Simulation summary

Q: What does HSE06 give for a manganese-for-zirconium substitution in monoclinic zirconium dioxide [P2₁/c, monoclinic] (charge +1, spin 2, about C1 symmetry, nucleus: O with 3 Zr at 2.05 to 2.19 Å, 4.1 Å from the atom with the most spin)?
A: The principal ¹⁷O hyperfine value (smallest in size) is -0.05 MHz, the principal ¹⁷O hyperfine value (middle in size) is -0.12 MHz, the principal ¹⁷O hyperfine value (largest in size) is -4.62 MHz and the core-polarization part of the isotropic ¹⁷O hyperfine coupling is 1.15 MHz.

Q: What does HSE06 give for the zirconium-nitrogen pair (Zr_Hf–N_O) in monoclinic hafnia (charge 0, spin 1/2, on the O site with 3 Hf at a mean 2.08 Å, about C1 symmetry, nucleus: O with 3 Hf at 2.05 to 2.13 Å, 2.79 Å from the atom with the most spin) (remark: this charge is never the stable one)?
A: The principal ¹⁷O hyperfine value (smallest in size) is -2.30 MHz, the principal ¹⁷O hyperfine value (middle in size) is -2.51 MHz, the principal ¹⁷O hyperfine value (largest in size) is -16.1 MHz and the core-polarization part of the isotropic ¹⁷O hyperfine coupling is 3.62 MHz.

Q: What does HSE06 give for the yttrium-carbon pair (Y_Al–C_Al) in alpha-aluminum oxide (charge +2, spin 1/2, about C1 symmetry, nucleus: O with 3 Al at 1.82 to 2.01 Å, with the most spin)?
A: The principal ¹⁷O hyperfine value (smallest in size) is 61.8 MHz, the principal ¹⁷O hyperfine value (middle in size) is 62.0 MHz, the principal ¹⁷O hyperfine value (largest in size) is -257 MHz and the core-polarization part of the isotropic ¹⁷O hyperfine coupling is 89.4 MHz.

Task: estimate the HSE06 result for Ti on Mg's site next to a vacancy of O in MgO [Fm-3m] (charge -1, spin 3/2, about C4v symmetry, nucleus: O with 6 Mg at 2.09 to 2.13 Å, 4.5 Å from the atom with the most spin, mean of 4 alike).
Answer: principal ¹⁷O hyperfine value (smallest in size) 1.48 MHz, principal ¹⁷O hyperfine value (middle in size) 1.74 MHz, principal ¹⁷O hyperfine value (largest in size) 2.04 MHz and core-polarization part of the isotropic ¹⁷O hyperfine coupling -0.05 MHz

Q: What does HSE06 give for a germanium-for-lanthanum substitution in hexagonal lanthana [P-3m1, trigonal] (charge 0, spin 1/2, about C3v symmetry, nucleus: O with 5 La at 2.39 to 2.84 Å, 3.39 Å from the atom with the most spin, mean of 3 alike) (remark: this charge is never the stable one)?
A: The principal ¹⁷O hyperfine value (smallest in size) is -3.70 MHz, the principal ¹⁷O hyperfine value (middle in size) is -3.79 MHz, the principal ¹⁷O hyperfine value (largest in size) is -7.15 MHz and the core-polarization part of the isotropic ¹⁷O hyperfine coupling is 0.72 MHz.

Task: estimate the HSE06 result for a molybdenum-for-tin substitution in rutile stannic oxide (charge 0, spin 1, about C2h symmetry, nucleus: O with 1 Mo at 2.01 Å and 2 Sn at 2.09 Å, 2.01 Å from the atom with the most spin, mean of 2 alike).
Answer: principal ¹⁷O hyperfine value (smallest in size) 0.75 MHz, principal ¹⁷O hyperfine value (middle in size) 3.65 MHz, principal ¹⁷O hyperfine value (largest in size) 7.35 MHz and core-polarization part of the isotropic ¹⁷O hyperfine coupling -1.02 MHz

Q: What does HSE06 give for the titanium-carbon pair (Ti_Ga–C_O) in monoclinic gallium(III) oxide (charge 0, spin 1/2, on the Ga site with 6 O at a mean 2.00 Å and the O site with 3 Ga at a mean 1.87 Å, about Cs symmetry, nucleus: O with 3 Ga at 1.84 to 1.96 Å, 3.02 Å from the atom with the most spin) (remark: this charge is never the stable one)?
A: The principal ¹⁷O hyperfine value (smallest in size) is -4.89 MHz, the principal ¹⁷O hyperfine value (middle in size) is -4.93 MHz, the principal ¹⁷O hyperfine value (largest in size) is -16.4 MHz and the core-polarization part of the isotropic ¹⁷O hyperfine coupling is 2.98 MHz.

Task: estimate the HSE06 result for a copper-for-hafnium substitution in zircon-type hafnium orthosilicate (charge +1, spin 2, about C1 symmetry, nucleus: O with 1 Si at 1.71 Å and 1 Hf at 2.39 Å, 2.45 Å from the atom with the most spin) (remark: a lower, rearranged state exists).
Answer: principal ¹⁷O hyperfine value (smallest in size) 17.9 MHz, principal ¹⁷O hyperfine value (middle in size) 19.2 MHz, principal ¹⁷O hyperfine value (largest in size) -77.6 MHz and core-polarization part of the isotropic ¹⁷O hyperfine coupling 27.7 MHz

Task: estimate the HSE06 result for the vacancy-fluorine pair (V_Zr–F_O) in tetragonal zirconium orthosilicate [I4₁/amd, tetragonal] (charge 0, spin 1/2, about C1 symmetry, nucleus: O with 1 Si at 1.69 Å and 1 Zr at 2.41 Å, with the most spin) (remark: this charge is never the stable one).
Answer: principal ¹⁷O hyperfine value (smallest in size) 90.2 MHz, principal ¹⁷O hyperfine value (middle in size) 93.6 MHz, principal ¹⁷O hyperfine value (largest in size) -303 MHz and core-polarization part of the isotropic ¹⁷O hyperfine coupling 111 MHz

Task: estimate the HSE06 result for Zr on Si's site next to interstitial O in α-quartz SiO2 [P3221] (charge -1, spin 1/2, about C1 symmetry, nucleus: O with 2 Si at 1.59 to 1.62 Å, 2.57 Å from the atom with the most spin).
Answer: principal ¹⁷O hyperfine value (smallest in size) -11.2 MHz, principal ¹⁷O hyperfine value (middle in size) -11.3 MHz, principal ¹⁷O hyperfine value (largest in size) -20.4 MHz and core-polarization part of the isotropic ¹⁷O hyperfine coupling 2.02 MHz

Task: estimate the HSE06 result for a chromium-for-titanium substitution in anatase titania (charge 0, spin 1, about C2v symmetry, nucleus: O with 2 Ti at 1.90 to 1.96 Å and 1 Cr at 1.95 Å, 1.95 Å from the atom with the most spin, mean of 2 alike).
Answer: principal ¹⁷O hyperfine value (smallest in size) 0.34 MHz, principal ¹⁷O hyperfine value (middle in size) 0.95 MHz, principal ¹⁷O hyperfine value (largest in size) 5.71 MHz and core-polarization part of the isotropic ¹⁷O hyperfine coupling 0.95 MHz